Simulation summary

## Ba3Ga4Si2 in C2/m
PBEsol results
DOS within ~0.4 eV of EF: 0.510 states/eV per atom

## Co2ZrSi2 in I4/mmm, copper substituting for silicon, 1/10 substitution
HSE06 results
DOS within ~0.4 eV of EF: 0.310 states/eV per atom